Simulation summary

## Cs2Li2SnCl6 in C2/m
HSE06 hybrid DFT results
calculated band-gap energy: 4.21 eV

## BiCrTe2 in R-3m
r2SCAN+rVV10 results
calculated band-gap energy: 0.00 eV

## InSn3I8 in R-3m
HSE06 hybrid DFT results
calculated band-gap energy: 0.34 eV

## K10O3Br4 in I4/mmm
HSE06 hybrid DFT results
calculated band-gap energy: 2.19 eV

## Cs3Ta2S11 in P21/c
HSE06 hybrid DFT results
calculated band-gap energy: 2.66 eV

## Mg3PdZn in C2/m
r2SCAN meta-GGA results
calculated band-gap energy: 0.00 eV

## CaY in P4/nmm
r2SCAN meta-GGA results
calculated band-gap energy: 0.00 eV

## CuRhF6 in P-31c
HSE06 hybrid DFT results
calculated band-gap energy: 1.10 eV

## HgCrF5 in C2/c
r2SCAN+U results
calculated band-gap energy: 2.31 eV

## Rh3InSnS2 in R-3m
r2SCAN meta-GGA results
calculated band-gap energy: 0.29 eV

## KAg2PSeS3 in Cm
r2SCAN meta-GGA results
calculated band-gap energy: 1.38 eV

## CsRb3P2O7 in C2/m
HSE06 hybrid DFT results
calculated band-gap energy: 6.25 eV

## Mg9Pd11Ga4 in Cmmm
r2SCAN meta-GGA results
calculated band-gap energy: 0.00 eV

## ordered Rb0.5Li0.5BeCl3 in R-3
HSE06 hybrid DFT results
calculated band-gap energy: 7.15 eV

## Ac2SeF4 in R-3m
HSE06 hybrid DFT results
calculated band-gap energy: 4.74 eV

## C26H31NO4 in P1
HSE06 hybrid DFT results
calculated band-gap energy: 4.52 eV

## NaCd2AlF8 in Cmmm
HSE06 hybrid DFT results
calculated band-gap energy: 6.40 eV

## Ag3BeF5 in I4/mcm
HSE06 hybrid DFT results
calculated band-gap energy: 2.72 eV

## I-copper tungsten selenide
GW (G0W0@r2SCAN) results
calculated band-gap energy: 1.98 eV

## BaNpTaO6 in P-31c
HSE06 hybrid DFT results
calculated band-gap energy: 3.03 eV

## Sr2LaTi2O7 in Cm
r2SCAN+U results
calculated band-gap energy: 0.00 eV

## Hg3RuF6 in P-31m
HSE06 hybrid DFT results
calculated band-gap energy: 0.00 eV

## Li2PaF7 in C2/c
HSE06 hybrid DFT results
calculated band-gap energy: 6.42 eV

## La2RhGe3 in Pmm2
r2SCAN meta-GGA results
calculated band-gap energy: 0.00 eV